{"formula": "Sn2Ge2STe3", "sg": "Pm", "xc": "rVV10", "bulk modulus B [GPa]": 25}
{"formula": "MgSc2Ta", "sg": "Cmmm", "xc": "PET-MAD-S 1.6 (machine-learned potential)", "bulk modulus B [GPa]": 58}
{"formula": "Ge3C", "sg": "R-3m", "xc": "PBEsol", "bulk modulus B [GPa]": 93}
{"formula": "TaCu2Al", "sg": "P4/mmm", "xc": "PBEsol", "bulk modulus B [GPa]": 168}
{"formula": "FrCdI2Cl", "sg": "P4/mmm", "xc": "LDA+SOC", "bulk modulus B [GPa]": 31}
{"formula": "LiSbF6", "sg": "Fm-3m", "xc": "PET-MAD-S 1.6 (machine-learned potential)", "bulk modulus B [GPa]": 35}
{"formula": "AgCuCdSnSe2S2", "sg": "P1", "xc": "PET-OMat-S (machine-learned potential)", "bulk modulus B [GPa]": 51}
{"formula": "Ti2Os3P2", "sg": "R3m", "xc": "PBEsol", "bulk modulus B [GPa]": 245}